First-principles data

Calculations on one H substituting for O in amorphous In-Ga-Zn oxide (In:Ga:Zn = 2:1:1) (charge state q = 0, hydrogen forming 1.68 and 1.77 Å bonds to Zn and a bond of 2.44 Å to In, with its nearest O at 2.59 Å) with r2SCAN (remark: a learned potential made the glass) yield a net charge on H by Bader partitioning of -0.47 e.
Calculations on substitutional H on an O site (H_O) in low-density amorphous InGaZnO₄ (5.24 g/cm³) (total charge 0, r(H–Zn) = 1.68 Å, r(H–Ga) = 1.69 Å, r(H···O) = 2.33 Å to the nearest O) with r2SCAN (remark: a learned potential made the glass) yield a net charge on H by Bader partitioning of -0.44 e.
Calculations on the V_O+H complex in a-InZnO with In:Zn = 1:5 (0 charge state, H–Zn bond lengths 1.75 Å and 1.80 Å, shortest H···O distance 2.70 Å) with r2SCAN (remark: a learned potential made the glass) yield a net charge on H by Bader partitioning of -0.48 e.
With r2SCAN, we obtain for H bound to the Al vacancy in titanium aluminum nitride (Ti₂AlN) in #194 (H at a site neighboring 3 Ti) a QTAIM atomic charge q(H) of -0.64 e and a H Bader volume of 7.5 Å³.
With r2SCAN, we obtain for migration of the hydrogen interstitial in titanium disilicide (TiSi₂) in #70 (highest saddle point along the three-dimensional migration path, H adjacent to 2 Si and 1 Ti) a QTAIM atomic charge q(H) of -0.78 e and a H Bader volume of 4.8 Å³.
Calculations on one H substituting for O in amorphous In-Ga-Zn oxide (In:Ga:Zn = 1:2:1) (total charge 0, r(H–Ga) = 1.62 Å, r(H–In) = 2.01 Å, r(H···O) = 2.51 Å to the nearest O) with r2SCAN (remark: a learned potential made the glass) yield a net charge on H by Bader partitioning of -0.42 e.
With r2SCAN, we obtain for migration of the hydrogen interstitial in zirconium nitride (ZrN) in #225 (highest saddle point along the three-dimensional migration path, H adjacent to 2 Zr and 2 N) a QTAIM atomic charge q(H) of -0.44 e and a H Bader volume of 3.8 Å³.
With r2SCAN, we obtain for an excess hydrogen atom in a-TiSi (in one cell, at the highest saddle of the easiest endless path, with nearby atoms Si 1.70, Ti 1.80, Ti 1.84 Å away) (remark: a learned potential made the glass) an atoms-in-molecules (AIM) net charge on the H atom of -0.75 e, a H partial volume (approx.) of 1.4 Å³ and a largest displacement of any host atom (here Si) of 0.49 Å.
Calculations on H migration by the interstitial mechanism in ZrSi2 in Cmcm (at the highest saddle for diffusion within the (010) plane, H next to 2 Si and 1 Zr) with r2SCAN yield a QTAIM atomic charge q(H) of -0.66 e and a H Bader volume of 5.1 Å³.
Calculations on a Hᵢ center in Mo-Al compound Mo₃Al in #223 (alternative low-energy site, H coordinated by 4 Mo, 1.75 Å from the nearest ideal Mo position) with r2SCAN yield a QTAIM atomic charge q(H) of -0.54 e and a H Bader volume of 3.5 Å³.
Calculations on migration of the hydrogen interstitial in Sc-Al compound ScAl in #221 (highest saddle point along the three-dimensional migration path, H adjacent to 2 Sc and 1 Al) with r2SCAN yield a QTAIM atomic charge q(H) of -0.94 e and a H Bader volume of 6.9 Å³.
Calculations on the V_O+H complex in a-InGaO with In:Ga = 1:1 (total charge 0, r(H–Ga) = 1.63 Å, r(H–In) = 1.99 Å, r(H···O) = 2.45 Å to the nearest O) with r2SCAN (remark: a learned potential made the glass) yield a net charge on H by Bader partitioning of -0.47 e.
With r2SCAN, we obtain for an excess hydrogen atom in a-WN (in one cell, at the highest saddle of the easiest endless path, with nearby atoms N 1.27, N 1.33, W 2.01, W 2.25, W 2.52 Å away) (remark: a learned potential made the glass) an atoms-in-molecules (AIM) net charge on the H atom of 0.43 e, a H partial volume (approx.) of 2.0 Å³ and a largest displacement of any host atom (here W) of 0.21 Å.
Calculations on cleavage along a (111) plane decorated with H interstitials in aluminum (Al) in #225 (H coverage 29.04 atoms nm⁻² or 2 per primitive 1×1 cell of the plane, no net cell charge, cut through a 2.30 Å interlayer gap, H embedded in the bulk before separation) with r2SCAN (remark: the guests by themselves already part the crystal) yield a lower of the 2 distinct H Bader charges of -1.03 e, a Bader charge on H (higher of 2 distinct values) of -0.70 e, a nearest-neighbor H–Al distance (smaller of 2 distinct values) of 1.719 Å, a nearest-neighbor H–Al distance (larger of 2 distinct values) of 1.758 Å and an elongation along the sheet normal of 1.41 Å.
With r2SCAN, we obtain for cleavage along a (110) plane decorated with H interstitials in gallium arsenide (GaAs) in #216 (8.8 H per nm² or 2 per primitive cell of the plane, neutral cell, cut between atomic planes 2.00 Å apart, with Ga and As outermost on both sides, with H in the crystal before cleaving) (remark: the guests' form in the crystal is probably only metastable) a lower of the 2 distinct H Bader charges of -0.07 e, a Bader charge on H (higher of 2 distinct values) of -0.04 e, a minimum H-H distance of 0.748 Å and an elongation along the sheet normal of 0.14 Å.
Calculations on an O vacancy holding one H in amorphous Ga-Zn oxide (Ga:Zn = 2:1) (charge 0, with H bonded to Ga at 1.71 Å, Ga at 1.72 Å, and 2.50 Å from the nearest O) with r2SCAN (remark: a learned potential made the glass) yield a net charge on H by Bader partitioning of -0.45 e.
With r2SCAN, we obtain for H bound to the N vacancy in titanium aluminum nitride (TiAlN₂) in #141 (H adjacent to 3 Ti and 3 Al) a QTAIM atomic charge q(H) of -0.91 e and a H Bader volume of 7.6 Å³.
With r2SCAN, we obtain for the V_O+H complex in a-GaZnO with Ga:Zn = 1:2 (0 charge state, H–Zn bond lengths 1.65 Å and 1.71 Å, shortest H···O distance 2.91 Å) (remark: a learned potential made the glass) a net charge on H by Bader partitioning of -0.41 e.
With r2SCAN, we obtain for one H substituting for O in amorphous In-Ga-Zn oxide (In:Ga:Zn = 4:2:3) (total charge 0, r(H–Ga) = 1.69 Å, r(H–In) = 1.91 Å, r(H···O) = 2.60 Å to the nearest O) (remark: a learned potential made the glass) a net charge on H by Bader partitioning of -0.42 e.
Calculations on H bound to the Mo vacancy in trimolybdenum silicide (Mo₃Si) in #223 (H adjacent to 3 Mo and 1 Si) with r2SCAN yield a QTAIM atomic charge q(H) of -0.38 e and a H Bader volume of 4.4 Å³.
With r2SCAN, we obtain for one H substituting for O in amorphous In-Ga-Zn oxide (In:Ga:Zn = 2:3:1) (total charge 0, r(H–Ga) = 1.84 Å, r(H–In) = 2.03 Å, r(H···O) = 2.48 Å to the nearest O) (remark: a learned potential made the glass) a net charge on H by Bader partitioning of -0.43 e.
Calculations on one H substituting for O in amorphous In-Ga-Zn oxide (In:Ga:Zn = 3:1:1) (Q = 0, H coordination: 1 × Zn at 1.66 Å, 2 × In at 2.15, 2.36 Å, H to nearest O: 2.42 Å) with r2SCAN (remark: a learned potential made the glass) yield a net charge on H by Bader partitioning of -0.46 e.
With r2SCAN, we obtain for an O vacancy holding one H in amorphous Ga-Zn oxide (Ga:Zn = 1:5) (charge 0, with H bonded to Zn at 1.63 Å, Zn at 1.71 Å, and 2.49 Å from the nearest O) (remark: a learned potential made the glass) a net charge on H by Bader partitioning of -0.45 e.
Calculations on interstitial H at the quadruple Shockley stacking fault (4,4) on (0001) in SiC in P63mc (4H polytype, Zhdanov numbers counted towards the Si face, charge +1) with r2SCAN (VASP) (remark: a relaxation didn't converge) yield a QTAIM charge q(H) on the minimum-energy site in or adjoining the fault of 0.0 e, a closest hydrogen–carbon contact at the energetically preferred site in or adjoining the fault of 1.114 Å, a net atomic charge of H from Bader analysis, far from the fault of 0.0 e and a minimum H–C distance far from the fault plane of 1.114 Å.